Ag1 As1 Se2 [R-3m, No. 166]; DFT (r2SCAN); field gradient Vzz (Se) -0.28 ×10²¹ V/m²; field gradient's asymmetry (Se) 0.00
Cl2 F1 Tb1 [C2/c, No. 15]; DFT (r2SCAN); elastic constant (C11) 110 GPa; elastic constant (C12) 47.0 GPa; elastic constant (C13) 58.0 GPa; elastic constant (C22) 76.3 GPa; elastic constant (C23) 46.5 GPa; elastic constant (C33) 116 GPa
Pd1 Sb2 [Pnnm, No. 58]; DFT (r2SCAN); elastic constant (C44) 28.6 GPa; elastic constant (C55) 44.3 GPa; elastic constant (C66) 49.7 GPa
Ge1 Rh1 [P2_1/c, No. 14]; DFT (r2SCAN); nearest neighbours (Rh–Ge) 2.47 Å